Ti2WNi (Fm-3m) | DFT (r2SCAN) (remark: without LO-TO splitting) | highest zone-center phonon 280 cm-1
GaCuPdIr (F-43m), +1% biaxial strain in the (001) plane | hybrid DFT (HSE06) (remark: without LO-TO splitting) | highest zone-center phonon 213 cm-1
Ti3CuRh2 (Cmmm) | DFT (r2SCAN) (remark: without LO-TO splitting) | highest zone-center phonon 265 cm-1
SnHgCl6 (R-3) | DFT (r2SCAN) (remark: without LO-TO splitting) | highest zone-center phonon 307 cm-1